First-principles data

We ran r2SCAN+SOC on the Al₆Cu₂RuW (010) surface (#38) (8.5-Å-thick slab) and found that its work function is 4.5 eV. We ran LDA on S on the O site (site 2 of 4) in Na₄GeO₄ (sodium orthogermanate) (#2) (site fraction 1/16) (remark: doubtful: it includes the strain energy of another functional's geometry) and found that its substitution energy is 2.6 eV. We ran HSE06 on the Zn₂Ni₆Ge (101̄0) surface (#189) (5.9-Å-thick slab) (remark: doubtful: it includes the strain energy of another functional's geometry) and found that its surface energy is 1.8 J/m². We ran HSE06 on Bi on the Te site (site 1 of 5) in Cd₆STe₅ (#156) (site fraction 1/15) and found that its calculated widest gap near the Fermi level is 0.597 eV and its calculated gap between filled and empty levels is 0.000 eV. We ran HSE06 on the NpLi₂Na₂O₅ (010) surface (#8) (4.5-Å-thick slab) and found that its largest spin moment on one atom is 0.973 μB. We ran PET-OMat-S (machine-learned potential) on Ni on the Co site in Pd₆CoFe (#123) (site fraction 1/4) and found that its substitution energy is -0.1 eV. When a two-dimensional (2D) nanosheet of ordered InTe₀.₅S₀.₅ is calculated with LDA (remark: doubtful), the ionization energy is 5.9 eV. When the GaInAsSb (010) surface (#8) (4.3-Å-thick slab) is calculated with LDA (remark: doubtful: it includes the strain energy of another functional's geometry), the surface energy is 0.5 J/m². We ran r2SCAN on ordered Ti₂Ge₀.₅Si₀.₅ (#124) and found that its volume is 16 Å³ per atom. When Rb2Cs2Au8AsP3 (C222) is calculated with r2SCAN, the volume is 33 Å³ per atom. We ran r2SCAN on a neutral Al-on-Nb antisite defect in AlIr₂NbSr (#119) (25-atom host supercell) and found that its density of states within about 0.4 eV of the Fermi level is 0.633 states/eV per atom. We ran r2SCAN on Hf2PdNi3Al2 (P3m1) and found that its volume is 15 Å³ per atom. When Sn substituting for Si in Y2Fe2CSi2 (C2/m) (1 in 8) is calculated with r2SCAN, the density of states within about 0.4 eV of the Fermi level is 0.454 states/eV per atom. When a neutral Ir-on-In antisite defect in InIr₂Sr₂Si (#99) (24-atom cell, μi = μi(pure element)) is calculated with rev-vdW-DF2 (remark: doubtful: it includes the strain energy of another functional's geometry), the formation energy is 1.1 eV. When the double perovskite CaHe₂ZrF₆ (110) surface (9.0-Å-thick slab) is calculated with HSE06, the ionization energy is 9.9 eV. We ran PBEsol on the SnCs₂Cl₂I₂ (100) surface (#139) (13.8-Å-thick slab) and found that its surface energy is 0.1 J/m². We ran PBEsol on As on the O site (site 3 of 3) in RuLaBa₂O₆ (#2) (site fraction 1/18) (remark: not the ground state) and found that its net spin moment of the cell is 8 μB and its largest spin moment on one atom is 1.483 μB. We ran TM on a slab cut parallel to the (100) plane of Ag₃Au₈ (film thickness ~13 Å, {510}-oriented with respect to the parent cubic axes) and found that its work function is 4.8 eV. When a (100) film of BaCuSF (about 8 Å thick, with Br for the outermost F) is calculated with HSE06, the electron affinity is 2.8 eV. When AlLa₂SrO (#123) is calculated with r2SCAN, the lattice constant a is 5.064 Å and the lattice constant c is 5.081 Å. When the (001) surface of SnO2 (Pnma) (5.6 Å film) is calculated with HSE06, the ionization energy is 8.9 eV. In the lab, SnO2 (P42/mnm) shows an ionisation energy of 8.6 eV. When Ge substituting for Sn in Y6NiSn2 (P-62m) (1 in 6) is calculated with TM, the density of states within about 0.4 eV of the Fermi level is 1.328 states/eV per atom. When Zn₃Mg₃S₅Se (#8) is calculated with PET-OMat-S (machine-learned potential), the volume is 22 Å³ per atom. We ran PBEsol+SOC on Ge on the Si site in Mn₂HoSi₂ (#139) (Ge doping level: 25%) and found that its density of states within about 0.4 eV of the Fermi level is 1.334 states/eV per atom, its net spin moment of the cell is 14.29 μB, its largest spin moment on one atom is 3.484 μB and its largest orbital moment on one atom, in size is 3.553 μB. We ran r2SCAN on SnMg₄Se₃Te₂ (#8) and found that its lattice constant a is 7.043 Å, its lattice constant b is 4.070 Å, its lattice constant c is 16.97 Å, its density is 4.880 g/cm³, its mean distance to the nearest neighbour is 2.834 Å and its mean distance from Se to its 6 nearest neighbours is 2.835 Å. We ran r2SCAN on Zn on the Cu site (next to 5 Al, 2 Cu and 3 Pt) in Al₄Cu₃Pt₂ (#10) (site fraction 1/12) and found that its substitution energy is 0.2 eV. When a sheet of NbNiTe5 (Cmcm) (2 layers) is calculated with r2SCAN (remark: doubtful), the density of states within about 0.2 eV of the Fermi level is 0.248 states/eV per atom. We ran N12-SX on a (11-20) film of ScTlGeCl6 (about 10 Å thick (on the ordered crystal's own axes), with Br for the outermost Cl) and found that its electron affinity is 3.0 eV. When the Ag₅Se₂S (100) surface (#44) (8.8-Å-thick slab) is calculated with LDA, the density of states within about 0.2 eV of the Fermi level is 0.462 states/eV per atom. When Ir substituting for Rh (next to 12 Rh) in Rh3Pd (P4/mmm) (1 in 24) is calculated with PBEsol, the substitution energy is -0.2 eV. When the GaIn₃P₂Sb₂ (112̄0) surface (#160) (6.5-Å-thick slab) is calculated with PBEsol, the electron affinity is 4.6 eV. We ran r2SCAN on AuNi₃Sb₈ (#148) and found that its density of states within about 0.4 eV of the Fermi level is 0.346 states/eV per atom.